r2SCAN+rVV10//rev-vdW-DF2 predicts that the elementary step Ru(CH<sub>3</sub>)(CO)* + * → Ru(CO)* + CH<sub>3</sub>* on Ru(0001) (remark: the same calculation in rev-vdW-DF2 missed its lab check) has an activation barrier relative to the adsorbed reactant of 0.50 eV.

optB88-vdW//rev-vdW-DF2 gives the bond scission of adsorbed MoF<sub>5</sub> that gives MoF<sub>4</sub>* and F* on molybdenum (110) (remark: the same calculation in rev-vdW-DF2 missed its lab check; it probably has a faster way to split) an activation barrier relative to the adsorbed reactant of 0.09 eV and an apparent activation energy relative to the gas-phase reactant of -3.99 eV.

r2SCAN+rVV10//rev-vdW-DF2 gives the elementary step CH<sub>3</sub>OH* → CH<sub>2</sub>OH* + H* on CO-covered Rh(111) with 6.0 preadsorbed CO per nm² (1.01 nm² cell) (remark: the same calculation in rev-vdW-DF2 missed its lab check on clean surfaces' barriers; the slab's lower magnetic state isn't used) an activation barrier relative to the adsorbed reactant of 0.72 eV, an E<sub>a</sub>,rev (from separately adsorbed products) of 0.74 eV and a transition-state destabilization relative to the clean surface, both energies referenced to the gas (positive = less stable) of -0.41 eV.

RPBE//rev-vdW-DF2 gives the reaction Cu(P(CH3)3)(acac)* → Cu(P(CH3)3)* + acac* on Al-terminated θ-CuAl2(001) (acac: acetylacetonate) (remark: a bond is so stretched that an adsorbate may be little more than its pieces; the barrier may be too low, as DFT didn't follow the whole path) an activation barrier relative to the adsorbed reactant of 0.17 eV.

RPBE//rev-vdW-DF2 predicts that the reaction Ti(N(CH3)2)Cl* → TiCl* + N(CH3)2* on Si-terminated C49-TiSi2(021) (axes a < c < b) (remark: the top lies below the separated reactants or products) has an activation barrier relative to the adsorbed reactant of -0.02 eV.

rev-vdW-DF2 predicts that the reaction SiH3OC(CH3)(CHC(CH3)(O))* → acac* + SiH3* on Ir(111) (acac: acetylacetonate) (remark: this method missed its lab check; a lower, chelated state may have been missed; the path may rise further; the barrier may be far too high, as the path may not begin at the reactant's lowest pose; it probably has a faster way to split; only an estimate, as no saddle converged; further bonds break past the saddle) has an activation barrier relative to the adsorbed reactant of 0.64 eV.